Computed values

DFT (PBEsol) gives trigonal Li2PbF6 (P321) a formation enthalpy of -2.39 eV/atom.
PET-OMat-S (machine-learned potential) gives monoclinic Sn3STe2 (Cm) a formation enthalpy of -0.33 eV/atom.
DFT (PBEsol) gives trigonal Cu3In2 (P-3m1) a formation enthalpy of 0.02 eV/atom.
PET-OMat-S (machine-learned potential) gives tetragonal Hf2Ir2Co2InPb (P-4m2) a formation enthalpy of -0.33 eV/atom.
PET-OMAD-S (machine-learned potential) gives GeSc2S2Te2 (Imm2) a formation enthalpy of -1.05 eV/atom.
vdW-DF-cx predicts that rhombohedral CuGaTi2O6 (R3) (remark: doubtful: it includes the strain energy of another functional's geometry) has a formation enthalpy of -2.52 eV/atom.
DFT (PBEsol) predicts that rhombohedral ZnIrH6 (R-3) has a formation enthalpy of 0.23 eV/atom.
r2SCAN meta-GGA predicts that Cu2MnHfS4 (Fmm2) has a formation enthalpy of -1.01 eV/atom.
MS0 gives tetragonal Ru4Ni5 (I4/mmm) (remark: doubtful: it includes the strain energy of another functional's geometry) a formation enthalpy of 0.19 eV/atom.
DFT (PBEsol) predicts that trigonal TiMo3Si2C6 (P3m1) has a formation enthalpy of 0.24 eV/atom.
r2SCAN+D3(BJ) predicts that Bi6S2Se2Te5 (C2/m) has a formation enthalpy of -0.34 eV/atom.
MACE-MPA-0 (machine-learned potential) predicts that tetragonal Mg2HfAl (P4/mmm) has a formation enthalpy of -0.09 eV/atom.